Calculated properties

bare C54-TiSi2(001), O atom (bonded to Si and Ti of the surface) of reacted SO2 (split into 2 × O (on Si and Ti) and S (on Si and Ti)), coverage 0.64 per nm² | r2SCAN ΔSCF on r2SCAN+rVV10 geometries (remark: its lab check passed, but had no case like this; the thin slab distorts; the surface is metastable, as it has a lower form; other products may be lower) | O 1s binding energy (referenced to the Fermi level, calibrated to one measured line) 529.90 eV
aqueous Si-O scission with the H<sub>3</sub>PO<sub>4</sub>/H<sub>3</sub>O⁺ pair as the etchant (Si(OSiH<sub>3</sub>)<sub>2</sub>(OH)-OH cluster for SiO<sub>2</sub>), microsolvated by 3 additional H2O, c(preassociated etchant) = 1 mol/L, associative path | ωB97M-V/SMD//B3LYP-D4 (remark: this method missed its lab check) | complexation free energy at 25 °C (reactant complex minus separated reactants) 29.6 kJ/mol | Gibbs energy of activation Δ‡G for TS1 measured from the isolated reactants (formation of the Si-O bond, 25 °C) 68.7 kJ/mol | relative Gibbs energy of intermediate 1 (adduct, 25 °C, separated reactants = 0) 49.0 kJ/mol | G<sub>rel</sub> of intermediate 2 (adduct, 25 °C, reference: reactants at infinite separation) 58.0 kJ/mol | Gibbs energy at 25 °C of the second transition state, where the silicon–oxygen bond breaks, referenced to infinitely separated reactants 58.9 kJ/mol | Gibbs free energy of the product complex relative to the separated reactants at 25 °C 17.0 kJ/mol
gallium antimonide-I, V<sub>Sb</sub>-Be<sub>Ga</sub>, charge +2, C3v symmetry, atom: the defect's Be, with 3 Sb as neighbours | r²SCAN | highest single-atom vibrational wavenumber with all other atoms frozen 507 cm⁻¹ | ν̃_E (intermediate-stiffness axis, all other atoms fixed) 507 cm⁻¹ | Einstein wavenumber along the softest principal axis (all other atoms fixed) 261 cm⁻¹
SH/H-terminated Ge(100)-(2×1) (one of each per dimer, all SH on the same side of the dimer row), band of the Ge-S stretch of SH bonded to Ge (4 modes per cell), 1.3 nm² surface cell | rev-vdW-DF2 | intensity-weighted band centre (harmonic) 362 cm⁻¹
Si(111), with one Cl on each top Si atom, etch step (*Si)3SiCl + NH3(g) → (*Si)3Si(NH2) + HCl(g) (NH3 replacing Cl), 1.15 nm² cell | r2SCAN+rVV10 (remark: its k-points omit Γ, so the gap may be too wide) | highest occupied orbital energy of the initial slab on the absolute vacuum scale -6.03 eV | slab conduction band minimum (CBM) including surface states, relative to vacuum, before reaction -4.71 eV | highest occupied energy level of the slab relative to vacuum after the reaction step and removal of any gaseous product -5.76 eV | lowest unoccupied orbital energy ε<sub>LUMO</sub> of the slab relative to E<sub>vac</sub> (post-step, any volatile product removed) -4.46 eV
CH2CHCH adsorbed on Ir(100) | rev-vdW-DF2 (remark: this method missed its lab check) | formation energy with CH<sub>4</sub>(g) and H<sub>2</sub>(g) as reference states 1.51 eV
H_i near the m-ZrO<sub>2</sub>(001)/a-SiO<sub>2</sub> interface, distance 0.7 Å into a-SiO<sub>2</sub> from interface 1, bonding: 1 O (charge +1), 1 Si (charge -1), E<sub>F</sub> = VBM of m-ZrO<sub>2</sub>, referenced to H<sub>2</sub> molecules | HISS (remark: one site in one model; its depth differs with its charge; not checked against measurements) | ΔH<sub>f</sub> (q = +1) -4.73 eV
reaction Al(hfac)(CH3)* → Al(CH3)* + hfac* on Al/Cu-terminated θ-CuAl2(101), hfac: hexafluoroacetylacetonate | optB88-vdW//rev-vdW-DF2 (remark: the same calculation in rev-vdW-DF2 missed its lab check; the saddle has no imaginary mode on a rigid slab) | forward activation barrier from the adsorbed reactant 1.41 eV
freestanding 1T-ZrS<sub>2</sub> monolayer with one Sb adatom | HSE (remark: not checked against measurements) | binding energy of the free neutral atom to the sheet (positive if bound) 0.56 eV
bare α-Al2O3(0001), N atom (bonded to 2 C and Ta, and to Al of the surface; one of 2 alike) of intact adsorbed Ta(NtBu)(NEt2)3, coverage 0.73 per nm² | r2SCAN on r2SCAN+rVV10 geometries (remark: partly dissociated, with a bond stretched by over 18%) | net Bader charge of the nitrogen atom in the ground state -1.45 e | Bader charge of N with the core hole (hole charge included) -1.29 e | Bader electron gain ΔN of the adsorbate in response to core ionization (overestimates the transferred charge) 0.14 | range of initial-state N 1s core-level shifts among like atoms (max − min) 0.15 eV
amorphous MgAl2O4, one Ar atom, at one cell's lowest site, centred 2.61 Å from the nearest atom of the undisturbed glass, closest contact Ar to O 2.78 Å | PBE0-D3(BJ) on r2SCAN+rVV10 geometries (remark: not checked against measurements; a learned potential made the glass) | insertion energy (from the gas phase, negative when bound) 0.57 eV
wurtzite AlN in P63mc, Pt on Al's site, charge +1, spin 1, about C3v symmetry, nucleus: Al with 4 N at 1.87 to 1.89 Å, 3.18 Å from the atom with the most spin, mean of 6 alike | DD-PBE0 on HSE06 geometries (remark: the isotropic part lacks core polarization) | isotropic hyperfine parameter a for ²⁷Al 2.93 MHz | ²⁷Al anisotropic hyperfine constant b (A∥ = a + 2b) 0.87 MHz
zinc blende Zn<sub>0.67</sub>Mg<sub>0.33</sub>O with S on 8.33% of the anion sites, stress-free, Zn<sub>32</sub>Mg<sub>16</sub>O<sub>44</sub>S<sub>4</sub> SQS supercell, one configuration | r2SCAN+rVV10 (remark: not checked against measurements) | unit-cell dimension a 4.606 Å
polar Pca2₁ phase of HfO<sub>2</sub> doped with N on 3.12% of anion sites and compensated by vacancies on 1.56% of O sites, Hf<sub>32</sub>O<sub>61</sub>N<sub>2</sub> cell, energetically most favorable orientation of this phase when held to the polar phase's (111) plane at -2% equibiaxial strain | HSE06 on r2SCAN+rVV10 geometries (remark: not checked against measurements) | energy relative to the polar orthorhombic Pca2_1 film -0.3 meV per formula unit
sixfold-coordinated site on GaF<sub>3</sub>(01-12), reaction Ga* + F* + SiBr4(g) → GaBr* + SiFBr3(g) at a top Ga atom (originally bonded to 6 F), 2.01 nm² supercell | ωB97M-V//r2SCAN+rVV10 (remark: not checked against measurements) | reaction energy of the ligand uptake step -0.91 eV
4H-silicon carbide, O<sub>i</sub>-Be<sub>Si</sub>, 4H polytype, charge 0, Cs symmetry, atom: the defect's O, with 1 Be and 2 C as neighbours | r²SCAN | highest single-atom vibrational wavenumber with all other atoms frozen 768 cm⁻¹ | ν̃_E (intermediate-stiffness axis, all other atoms fixed) 478 cm⁻¹ | Einstein wavenumber along the softest principal axis (all other atoms fixed) 273 cm⁻¹